TASK predicts that MgAgAs-type TiPtGe (ε_[110] = -0.75%, uniaxial) (remark: doubtful) has an electron effective mass of 0.58 electron masses.
DFT (r2SCAN) gives lithium lanthanum iron oxide (LiLa₂FeO₆) (R3̄, no. 148) (remark: not the ground state; doubtful) a hole mass (harmonic mean over directions) of 1.512 m_e.